{"formula": "O2 adsorbate on a Si/Ti-terminated (131) slab of C54-type TiSi2 (bulk axes a < b < c)", "xc": "rev-vdW-DF2", "remark": "this method missed its lab check; some starts fell apart, so it may be short-lived", "adsorption energy E_ads (negative = bound) [eV]": -3.19, "ΔE_form (ref. H2O(g) and H2(g)) [eV]": 1.66}
{"formula": "ferroelectric orthorhombic HfO2", "case": "C-Zr pair (C_O–Zr_Hf), charge -1, spin 1/2, on the O site with 4 Hf at a mean 2.18 Å, about C1 symmetry, nucleus: Hf with 6 O at 2.08 to 2.31 Å and 1 C at 2.22 Å, 2.22 Å from the atom with the most spin", "xc": "PBEsol on HSE06 geometries", "remark": "this charge is never the stable one; the electron may be partly the host's own", "integrated spin magnetization in the atom's Voronoi volume [electrons]": 0.035}
{"formula": "AlH(CH3)2* → AlH(CH3)* + CH3* on Cl-precovered (5.9 nm⁻²) Al/Rh-terminated RhAl(110)", "case": "cell cross-section 1.01 nm^2", "xc": "RPBE//rev-vdW-DF2", "remark": "a bond is so stretched that an adsorbate may be little more than its pieces; the layer rearranges into a higher form than its reference, and a lower one may exist; it may split as it lands; no saddle, and the path may rise further", "activation energy along the proposed path, from the adsorbed reactant [eV]": 0.41}
{"formula": "non-crystalline Ga-Zn oxide of metal composition Ga:Zn = 2:1", "case": "Zn atom (bonded to 4 O at 1.89 to 1.99 Å), pristine structure from quench run 4", "xc": "r²SCAN with semicore states", "remark": "such values missed their lab check; a learned potential made the glass", "zinc-67 quadrupolar coupling C_Q [MHz]": 19.4}